Calculated properties

Task: estimate the r2SCAN+SOC result for hexagonal Hf3ZrIn3 (P63/m, No. 176) (remark: doubtful: it includes the strain energy of another functional's geometry).
Answer: heat of formation -0.21 eV atom⁻¹

Q: What does MS-PBEl give for monoclinic ZnSb2 (P21/c, No. 14) (remark: doubtful: it includes the strain energy of another functional's geometry)?
A: The heat of formation is 0.00 eV atom⁻¹.

Task: estimate the PET-OMat-S (machine-learned potential) result for CuAlSTe (Cc).
Answer: heat of formation -0.54 eV atom⁻¹

Task: estimate the SOGGA result for hexagonal Mo2Ga2C (P63/mmc, No. 194) (remark: doubtful: it includes the strain energy of another functional's geometry).
Answer: heat of formation -0.21 eV atom⁻¹

Q: What does SG4 give for monoclinic ordered NbAs0.5P0.5 (C2, No. 5)?
A: The heat of formation is -0.95 eV atom⁻¹.

Task: estimate the PBEsol result for tetragonal TiTaNbMn3 (I4/mmm, No. 139).
Answer: heat of formation -0.26 eV atom⁻¹

Task: estimate the optB88-vdW result for orthorhombic CdTiN2 (Pna21, No. 33) (remark: doubtful: it includes the strain energy of another functional's geometry).
Answer: heat of formation -1.12 eV atom⁻¹

Q: What does BLYP give for Co2ZnSn4 (R-3m) (remark: doubtful: it includes the strain energy of another functional's geometry)?
A: The heat of formation is 0.22 eV atom⁻¹.

Task: estimate the PBEsol result for trigonal CsAgPbF6 (P312, No. 149).
Answer: heat of formation -1.96 eV atom⁻¹

Task: estimate the r2SCAN result for rhombohedral Ta6Ru7 (R-3m, No. 166).
Answer: heat of formation -0.19 eV atom⁻¹

Q: What does PBEsol+D3(BJ) give for Ag2ClI (I-42d) (remark: doubtful: it relaxed to a cell whose proportions differ from the given one's by over 8%)?
A: The heat of formation is -0.38 eV atom⁻¹.

Task: estimate the AM05 result for tetragonal Cs2VOF5 (I4mm, No. 107).
Answer: heat of formation -2.96 eV atom⁻¹

Q: What does r2SCAN give for CaFe3O4 (Pm-3m) (remark: doubtful: the run may have ended in a false, metastable or unconverged electronic or spin state)?
A: The heat of formation is -1.61 eV atom⁻¹.

Q: What does r2SCAN give for rhombohedral CuPd4O8 (R3m, No. 160)?
A: The heat of formation is -0.38 eV atom⁻¹.

Q: What does rev-vdW-DF2 give for orthorhombic CsRbPdSe2 (Imm2, No. 44) (remark: doubtful: it includes the strain energy of another functional's geometry)?
A: The heat of formation is -0.91 eV atom⁻¹.

Task: estimate the r2SCAN result for orthorhombic ordered Cd0.2Hg0.8Se0.6S0.2Te0.2 (C2221, No. 20).
Answer: heat of formation -0.33 eV atom⁻¹

Task: estimate the BLYP result for rhombohedral RuNi2Cu (R3m, No. 160) (remark: doubtful: it includes the strain energy of another functional's geometry).
Answer: heat of formation 0.18 eV atom⁻¹

Q: What does LDA give for trigonal Li2PdBr6 (P-31m, No. 162)?
A: The heat of formation is -1.14 eV atom⁻¹.

Task: estimate the r2SCAN+D3(BJ)-ATM+SOC result for rhombohedral Hf2TiTe6 (R-3, No. 148) (remark: doubtful: it includes the strain energy of another functional's geometry).
Answer: heat of formation -0.92 eV atom⁻¹

Q: What does r2SCAN give for monoclinic ordered W0.25Mo0.75P1.5Sb0.5 (Cm, No. 8)?
A: The heat of formation is -0.30 eV atom⁻¹.

Q: What does BEEF-vdW give for cubic Ti3Ga2N (P4132, No. 213)?
A: The heat of formation is -0.87 eV atom⁻¹.

Task: estimate the r2SCAN+D4 result for rhombohedral ordered Cd0.5Zn0.5S0.75Se0.25 (R3m, No. 160).
Answer: heat of formation -0.88 eV atom⁻¹

Q: What does rSCAN give for Al3InO4 (Amm2)?
A: The heat of formation is -2.38 eV atom⁻¹.

Task: estimate the PBEsol result for tetragonal Ti3MoRh2 (P4/mmm, No. 123).
Answer: heat of formation -0.61 eV atom⁻¹